* Sr2SmCu2TaO8 in P4/mmm: r2SCAN incompressibility 151 GPa
* Zr3Pd4Cu2 in C2/m: r2SCAN incompressibility 153 GPa
* SrMg2Bi2 in P-3m1: r2SCAN+rVV10 incompressibility 38 GPa
* Tm5Ru2 in C2/c: r2SCAN incompressibility 70 GPa
* Sr2AgZn3Sn4 in P-4m2: r2SCAN incompressibility 54 GPa
* La2SnGe2 in P4/mbm: r2SCAN incompressibility 65 GPa
* MoIr5 in Cmmm: r2SCAN incompressibility 361 GPa
* InS in P-6m2: r2SCAN+rVV10 incompressibility 31 GPa
* Sr2CaSn6 in C2/m: r2SCAN incompressibility 38 GPa
* K2SrNi(NO2)6 in Fm-3: r2SCAN+U incompressibility 38 GPa
* RuRh2Ga3 in P4/mmm: r2SCAN incompressibility 217 GPa
* BaHf(AsO4)2 in P-3: r2SCAN incompressibility 36 GPa